Computed values

| Crystal | Space group | Case | Functional | DFT-LDA atomic volume [Å³ per atom] | LDA formation energy [eV/atom] |
|---|---|---|---|---|---|
| ZrNH | F4̄3m, #216 | compare: mixture | LDA | 10.07 | -1.379 |